According to PBEsol ΔSCF on r²SCAN+rVV10 geometries, a W atom (in Cl2OW; bonded to O and 2 Cl, and to 2 O of the surface) of reacted WOCl4 (split into Cl2OW (on Al and O) and 2 × Cl (on Al)) on bare α-Al2O3(0001) (coverage 0.73 per nm²) (remark: not checked against measurements; other products may be lower; less sure, as electrons probably drifted into a level that the hole pulls down; less sure for a transition metal in a compound) has a core-level W 4f7/2 binding-energy shift (relative to W bonded to O and 4 Cl in gaseous WOCl4) of -2.10 eV.
According to HSE06 ΔSCF on r²SCAN+rVV10 geometries, a W atom (in F5W; bonded to 5 F, and to 2 Ge of the surface) of reacted WF6 (split into F5W (on Ge and Si) and F (on Si)) on bare Si0.5Ge0.5(100), with buckled dimers (p(2×2)) (coverage 0.82 per nm²) (remark: not checked against measurements; one random arrangement of the alloy; other products may be lower; less sure, as electrons probably drifted into a level that the hole pulls down; less sure for a transition metal in a compound) has a core-level W 4f7/2 binding-energy shift (relative to W bonded to 6 F in gaseous WF6) of -6.55 eV.